Computed values

We ran PBEsol on SnCSi (space group Cm, #8) (remark: doubtful: it includes the strain energy of another functional's geometry) and found that its formation energy per atom is 0.5 eV atom⁻¹.
When MoSSe (space group P-3m1) is calculated with PET-MAD-S 1.6+D3(BJ) (machine-learned potential), the mean atomic volume is 19 Å^3/atom.
We ran rSCAN on SnZr₂GeO₈ (space group Cmm2, #35) and found that its CBM effective mass is 0.80 m_e.
When Al₅Co₂Pt₃ (space group C2/m, #12) is calculated with PET-OMat-S (machine-learned potential), the mean atomic volume is 14 Å^3/atom.
We ran PET-MAD-S 1.6 (machine-learned potential) on MoSiC₂ (space group R3m, #160) ((101̄0) biaxial strain, ε = -2.4%) and found that its energy relative to the unstrained structure is 19.64 meV per atom and its mean in-plane stress σ∥ (positive = tensile) is -11.35 GPa.
We ran PBE+rVV10L on GeSi₂C₂Sn (space group P3m1, #156) ((0001) biaxial strain, ε = +2.25%) (remark: doubtful) and found that its mean density of states in a window of roughly ±0.4 eV centred on EF is 0.097 states/eV per atom.
We ran MACE-MPA-0 (machine-learned potential) on B2 RuSc (-3.6% [001] uniaxial strain) (remark: without LO-TO splitting) and found that its highest phonon wavenumber at q = 0 (without LO–TO splitting) is 178 cm-1.
We ran PBE+SOC on CuAu I ((001) biaxial strain, ε = -1%) and found that its theoretical electronic band gap is 0.0 eV.